First-principles data

Hf-site Zn near the a-HfO₂/a-InGaZnO₄ interface, 5.5 Å from interface 2 in a-HfO₂, coordinated by 7 O; hybrid DFT (HSE06) (remark: one site in one model; involves a charge at which the stack's own anions bond to each other; this method missed its lab check); Et − Ev (0/-2), a-InGaZnO₄: 1.79 eV; Ec − E(0/-2), amorphous InGaZnO₄: 0.83 eV; Et − Ev (0/-2), a-HfO₂: 1.41 eV; Ec − E(0/-2), amorphous HfO₂: 4.15 eV